Simulation summary

Calculations on Pb on Hf's site in monoclinic HfO2 (P21/c) (net spin 0 μB at charge 0 and 1 μB at charge -1) with HISS (remark: one charge is never the lowest (negative U)) yield a mass-weighted structural difference ΔQ = (Σ m_i ΔR_i²)^½ between charge states 0 and -1 of 1.83 amu^½ Å and a largest single-atom relaxation between charge states 0 and -1 of 0.16 Å.